First-principles data

Sr4ZnCdGe4O2S12 (space group P-4, #81) | HSE12s | calculated band gap: 3.82 eV
Fe3Cu2Co2 (space group C2/m) | PBEsol | calculated band gap: 0.00 eV
Mg3ZnPb2S4Se2 (space group P1, #1) | PBEsol | calculated band gap: 1.78 eV
GaAl7P2As6 (space group Pm, #6), (100)-plane biaxial strain: +2% | M06-2X | calculated band gap: 4.00 eV
Mn2CuPb (space group F-43m, #216) | PBEsol+SOC | calculated band gap: 0.00 eV
Cs3InBr6 (space group Fm-3m, #225), at the lattice parameters of Cs3BiBr6 | LDA | calculated band gap: 2.37 eV
B6NP5 (space group Pmm2, #25), (001)-plane biaxial strain: -3% | LDA | calculated band gap: 0.67 eV
Ir2PtAl3 (space group Cmmm, #65) | HSE06 | calculated band gap: 0.00 eV
AgCuSnTe3 (space group P2_1/m, #11), +1.6% axial strain along [100] at fixed cross-section | PBEsol | calculated band gap: 0.00 eV
HgPbF6 (space group P-3) | r²SCAN | calculated band gap: 0.00 eV
Sr2ZnAsPO8 (space group R3m, #160) | LDA | calculated band gap: 2.13 eV
Zn2Pb3SnS6 (space group P3m1, #156) | PBEsol | calculated band gap: 0.00 eV
Li2CsAsI6 (space group R-3) | PBE0 | calculated band gap: 4.11 eV
Si3CSe8 (space group C2, #5) | WC | calculated band gap: 1.51 eV
Cu2SnS3 (space group P-3m1), on the lattice of Cd2SnS3 | LDA | calculated band gap: 0.00 eV
SnCuO2 (space group P2_1/m, #11) | r²SCAN+D3(BJ) | calculated band gap: 0.00 eV